DFT results

r²SCAN run on thortveitite (Sc₂Si₂O₇), Pb at the Si position, 1-in-6 replacement finished: substitution energy = 7.6 eV
GGA-PBEsol run on (0 0 1) monoclinic Pd₅Se₂ surface in C2/c, 8.2 Å thick finished: density of states within about 0.2 eV of the Fermi level = 0.646 states/eV per atom
r²SCAN run on Ga3Al3PSb5 in Pmm2, Te substituting for Sb (site 4 of 5), 1 in 10 (remark: doubtful) finished: substitution energy = 0.4 eV
HSE06 run on W2CoPt in I4/mmm (remark: doubtful: it includes the strain energy of another functional's geometry) finished: formation energy = 0.1 eV/atom
SOGGA run on γ-TiAl in P4/mmm, Ta substituting for Ti, 1 in 16 finished: substitution energy = 0.3 eV
GGA-PBEsol run on (1 1 0) triclinic CaSn₂S₅ surface in P1̄, 7.7 Å thick finished: theoretical band gap = 0.8 eV
optB88-vdW run on Mg3Rh2Zn4 in C2/m, (100) surface, 8.3 Å film finished: theoretical band gap = 0.0 eV
HSE06 run on monoclinic VSn₂O₆ in C2/m finished: mean electron effective mass = 3.05 m_e
GGA-PBEsol run on (1 0 0) triclinic SrCl₄ surface in P1̄, 5.1 Å thick finished: electron affinity = 4.9 eV
PET-OMat-S (machine-learned potential) run on orthorhombic Ag₂SbTe₂Se in Cmc2₁ finished: bulk modulus = 31 GPa
GGA-PBEsol run on monoclinic ScNb₂O₆ in P2₁/c finished: volume = 12 Å³/atom
GGA-PBEsol run on rock-salt PbSe in Fm3̄m, P at the Pb position, 1-in-16 replacement finished: substitution energy = 2.2 eV
r²SCAN run on BaAu3Ga2 in P6/mmm finished: lattice constant a = 6.177 Å, lattice constant c = 3.952 Å
HISS run on Fe4Pt in I4/m, (110) surface, 4.6 Å film (remark: doubtful) finished: work function = 3.6 eV
SevenNet-0 (machine-learned potential) run on trigonal SrCaCu₂As₂ in P3̄m1 finished: elastic constant C44 = 19.68 GPa, Poisson's ratio (Hill average) = 0.320, longitudinal speed of sound in a polycrystal = 4.175 km/s, transverse speed of sound in a polycrystal = 2.146 km/s, elastic Debye temperature = 257.6 K
r²SCAN run on (1 1 0) tetragonal VGeO₄ surface in I4₁md, 4.4 Å thick finished: surface energy = 1.2 J/m2
GGA-PBEsol run on rhombohedral ordered Rb₀.₈K₀.₂H in R3̄m finished: bulk modulus = 13 GPa
GGA-PBEsol run on trigonal CoAg in P3̄m1, Au at the Ag position, 1-in-18 replacement finished: lattice constant a = 2.692 Å, lattice constant c = 8.751 Å, mean distance from the doped site to its 12 nearest neighbours = 2.764 Å, change in volume per atom = 0.163 %
r²SCAN run on monoclinic Pt₂AuZn₆ in C2/m finished: volume = 14 Å³/atom
HSE06 run on rhombohedral K₃B₆O₁₀Cl in R3m, neutral vacant B site (3-fold site), 60-atom simulation cell finished: mean outward shift of the defect site's first shell of neighbours = -0.087 Å, largest shift of a host atom = 0.480 Å
r2SCAN+SOC run on (1 1 1) cubic MgGa₃ surface in Pm3̄m, 7.2 Å thick finished: surface energy = 0.6 J/m2
vdW-DF-C09 run on WO3 in Pm-3m finished: shear modulus (Hill average) = 130.2 GPa, Young's modulus (Hill average) = 332.9 GPa, elastic constant C11 = 664.4 GPa, elastic constant C12 = 43.44 GPa, elastic constant C44 = 66.12 GPa, Poisson's ratio (Hill average) = 0.279
HSE06 run on monoclinic La₂Ni₂Ga in C2/c, Cd at the Ga position, 1-in-6 replacement finished: substitution energy = 0.9 eV
PBEsol+SOC run on ilmenite NiTiO3 in R-3, Bi substituting for Ti, 1 in 8 (remark: not the ground state) finished: net spin moment of the cell = 15.06 μB, largest spin moment on one atom = 1.488 μB, largest orbital moment on one atom, in size = 0.146 μB
r²SCAN run on cubic TiCu₂Al in Fm3̄m, Co at the Al position, 1-in-8 replacement finished: lattice constant a = 5.965 Å, mean distance from the doped site to its 8 nearest neighbours = 2.620 Å, change in volume per atom = -0.788 %
HISS run on monoclinic BaSrCo₄O₆ in C2/m finished: net magnetic moment = 0.3 μB/atom
HSE06 run on Mg2Pd3Sn2 in R3m, (11-20) surface, 9.0 Å film finished: theoretical band gap = 0.0 eV
GGA-PBEsol run on rhombohedral Rb₂KCu₃As₂ in R3̄m finished: volume = 26 Å³/atom
GGA-PBEsol run on monoclinic Lu₂GeSiO₇ in Cm, neutral interstitial H, 33-atom simulation cell finished: theoretical widest gap near the Fermi level = 3.046 eV, theoretical gap between filled and empty levels = 0.100 eV
PET-OMat-S+D3(BJ) (machine-learned potential) run on monoclinic Bi₂SSeTe in Pm finished: volume = 29 Å³/atom
r²SCAN run on cubic Sc₂Ni in Fd3̄m, Co at the Ni position, 1-in-8 replacement finished: substitution energy = 0.6 eV
LDA run on hexagonal Zr₆TeSe₅ in P6̄2m (remark: doubtful: it includes the strain energy of another functional's geometry) finished: formation energy = -1.3 eV/atom